With HSE06 hybrid DFT, we obtain for an O₂Si≡Si• centre near the SiO$_{2}$/Si(110) interface (1.4 Å into the amorphous SiO2 from interface 1, total charge 0, reaction: Si-H + NH3 → Si-NH2 + H2) (remark: one path at one site in one model; an end point may not be fully relaxed; more than one step, with one saddle converged; the path dips below its start; not checked against measurements) a ΔE‡ (forward) of 0.85 eV.